Computed values

crystal & symmetry & case & functional & result \\
\hline
AsIn$_{2}$Sb & C222 & uniaxial strain ε = -1% along [100] & GGA-PBE & longest distance from In to its first shell of neighbours 3.152 Å; mean transverse strain 0.270 % \\
RuRhCo2 & P3m1 & +0.75% biaxial strain in the (0001) plane & PW91 & density of states within about 0.2 eV of the Fermi level 1.059 states/eV per atom; mean Fermi velocity 3.626 10⁵ m/s; spin polarisation near the Fermi level -9.50 %; largest spin moment on one atom 1.690 μB \\